Simulation summary

[PBE] Ge11Si in P1, neutral Ge vacancy (site 5 of 11), 24-atom cell (remark: doubtful): net spin magnetization integrated over the cell = 0.101 μ_B, maximum site-projected spin moment = 0.019 μ_B
[HSE06] c-BN, silicon on the nitrogen site (SiN), 1-in-27 replacement (remark: doubtful): net spin magnetization integrated over the cell = 1 μ_B
[PBEsol] FeSi-type CoSi, manganese on the cobalt site (MnCo), 1-in-16 replacement (remark: doubtful: the moment doesn't fit the electron count, so bands are partly filled on this k-mesh): net spin magnetization integrated over the cell = 1.475 μ_B, maximum site-projected spin moment = 0.511 μ_B
[LDA] rhombohedral ordered LiTa₀.₅Nb₀.₅O₃ in R3, neutral tantalum vacancy (VTa), supercell size: 40 atoms: net spin magnetization integrated over the cell = 4.999 μ_B, maximum site-projected spin moment = 0.807 μ_B
[r²SCAN] tetragonal ordered Na₀.₅K₀.₅Cl in P4/mmm, neutral chlorine vacancy (VCl) (next to 4 K and 2 Na), supercell size: 32 atoms: net spin magnetization integrated over the cell = 1.004 μ_B, maximum site-projected spin moment = 0.013 μ_B
[PBE0] monoclinic ordered YSc₁.₅Al₀.₅N₃ in C2/m, neutral nitrogen interstitial (Nᵢ), supercell size: 36 atoms (remark: doubtful): net spin magnetization integrated over the cell = 1 μ_B, maximum site-projected spin moment = 0.206 μ_B
[optB88-vdW] MgVCrO4 in Imma, neutral Mg vacancy, 28-atom cell: net spin magnetization integrated over the cell = 6 μ_B, maximum site-projected spin moment = 2.667 μ_B
[PBE] rhombohedral Mg₃PbSe₂Te₂ in R3m, silver on the magnesium site (AgMg) (site 1 of 3), 1-in-12 replacement (remark: doubtful: the moment doesn't fit the electron count, so bands are partly filled on this k-mesh): net spin magnetization integrated over the cell = 0.558 μ_B, maximum site-projected spin moment = 0.072 μ_B
[r²SCAN] orthorhombic ordered Mg₀.₅Zn₀.₅O in Pmmn, sodium on the magnesium site (NaMg) (site 2 of 2), 12.5% Na-doped: net spin magnetization integrated over the cell = 1.001 μ_B, maximum site-projected spin moment = 0.082 μ_B
[PBE+D3(BJ)] rhombohedral Mg₇Ge₇C₂N₁₂ in R3̄, distant dopant pair: net spin magnetization integrated over the cell = 2 μ_B, maximum site-projected spin moment = 0.264 μ_B
[PBE] tetragonal In₂PN in P4̄m2, neutral phosphorus vacancy (VP), supercell size: 32 atoms (remark: doubtful): net spin magnetization integrated over the cell = 0.926 μ_B
[PBE+D3(BJ)] orthorhombic HAlO₂ in Cmc2₁, neutral hydrogen vacancy (VH), (010)-oriented, in-plane biaxial strain of +0.8%, supercell size 32 atoms: net spin magnetization integrated over the cell = 1 μ_B, maximum site-projected spin moment = 0.509 μ_B
[PBEsol] β-Ge3N4 in P63/m, Al substituting for Ge, 16.7% Al (remark: doubtful): net spin magnetization integrated over the cell = 0.457 μ_B, maximum site-projected spin moment = 0.180 μ_B
[PBEsol] ScTeCl, silicon on the scandium site (SiSc) in a sheet, in-plane strain εxx = εyy = +1%, 14.3% Si: net spin magnetization integrated over the cell = 1 μ_B, maximum site-projected spin moment = 0.210 μ_B
[PBEsol] rhombohedral AlScMgO₄ in R3m, lead on the aluminum site (PbAl), 1-in-4 replacement (remark: doubtful): net spin magnetization integrated over the cell = 0.116 μ_B, maximum site-projected spin moment = 0.029 μ_B
[r2SCAN+rVV10] triclinic MoK₂O₄ in P1̄, strontium on the potassium site (SrK) (site 2 of 2), 1-in-8 replacement: net spin magnetization integrated over the cell = 1 μ_B, maximum site-projected spin moment = 0.624 μ_B
[PBEsol] tetragonal GaLaSrO₄ in I4mm, silicon on the gallium site (SiGa), 1-in-5 replacement (remark: doubtful): net spin magnetization integrated over the cell = 0.108 μ_B, maximum site-projected spin moment = 0.008 μ_B
[rev-vdW-DF2+U] trigonal Al₂FeF₉ in P3̄m1, tin on the aluminum site (SnAl), 16.7% Sn-doped: net spin magnetization integrated over the cell = 14 μ_B, maximum site-projected spin moment = 4.280 μ_B
[LDA] tetragonal MgSb₂O₆ in P4₂/mnm, neutral magnesium vacancy (VMg), supercell size: 36 atoms (remark: doubtful: the moment doesn't fit the electron count, so bands are partly filled on this k-mesh): net spin magnetization integrated over the cell = 0.985 μ_B, maximum site-projected spin moment = 0.300 μ_B
[PBE] high-temperature tetragonal NbPO₅, neutral niobium vacancy (VNb), supercell size: 28 atoms (remark: doubtful): net spin magnetization integrated over the cell = 5 μ_B
[PBE] tetragonal ordered CuAl₀.₅Ga₀.₅Se₂ in I4̄, antimony on the selenium site (SbSe), 1-in-16 replacement (remark: doubtful): net spin magnetization integrated over the cell = 0.095 μ_B, maximum site-projected spin moment = 0.013 μ_B
[PBE+D3(BJ)] delta-GaSe in P6₃mc, neutral gallium vacancy (VGa) (site 3 of 4), supercell size: 48 atoms (remark: doubtful): net spin magnetization integrated over the cell = 0.106 μ_B, maximum site-projected spin moment = 0.005 μ_B
[PBE+D3(BJ)] trigonal ordered In₀.₅Ga₀.₅S in P3̄m1, zinc on the gallium site (ZnGa), 12.5% Zn-doped, under +0.75% (0001) epitaxial strain (remark: doubtful: the moment doesn't fit the electron count, so bands are partly filled on this k-mesh): net spin magnetization integrated over the cell = 0.557 μ_B, maximum site-projected spin moment = 0.043 μ_B
[r²SCAN] GeS, antimony on the sulfur site (SbS) in a sheet, 6.25% Sb-doped (remark: doubtful): net spin magnetization integrated over the cell = 0.500 μ_B, maximum site-projected spin moment = 0.055 μ_B
[WC] trigonal Al₃Ga₃P₂As₄ in P3m1, lead on the gallium site (PbGa) (site 3 of 3), 1-in-9 replacement (remark: doubtful): net spin magnetization integrated over the cell = 0.244 μ_B, maximum site-projected spin moment = 0.027 μ_B
[PBE+D3] cubic In₂CaO₄ in Fd3̄m, neutral calcium vacancy (VCa), supercell size: 28 atoms: net spin magnetization integrated over the cell = 2 μ_B, maximum site-projected spin moment = 0.509 μ_B
[revPBE] monoclinic V₂AlAuO₇ in C2, zirconium on the vanadium site (Zr(V)), 1-in-6 replacement: net spin magnetization integrated over the cell = 1 μ_B, maximum site-projected spin moment = 0.443 μ_B
[PBE+D3(BJ)] Li3Sb in Fm-3m, neutral Sb vacancy, 64-atom cell (remark: doubtful): net spin magnetization integrated over the cell = 0.239 μ_B, maximum site-projected spin moment = 0.002 μ_B
[LDA] rhombohedral MnSe in R3̄m, gallium on the manganese site (GaMn), 1-in-14 replacement: net spin magnetization integrated over the cell = 4 μ_B, maximum site-projected spin moment = 4.221 μ_B
[r²SCAN] ScCu2InO4 in P-3m1, N substituting for O (site 1 of 2), 1 in 16: net spin magnetization integrated over the cell = 0.999 μ_B, maximum site-projected spin moment = 0.192 μ_B
[r2SCAN+rVV10] trigonal MoSSe in P3m1, antimony on the molybdenum site (SbMo) (site 4 of 4), 8.33% Sb-doped (remark: doubtful): net spin magnetization integrated over the cell = 0.360 μ_B, maximum site-projected spin moment = 0.157 μ_B
[PBEsol] HgMgSe2 in P63mc, Sb substituting for Se (next to 1 Hg and 3 Mg), 1 in 16 (remark: doubtful: the moment doesn't fit the electron count, so bands are partly filled on this k-mesh): net spin magnetization integrated over the cell = 0.780 μ_B, maximum site-projected spin moment = 0.180 μ_B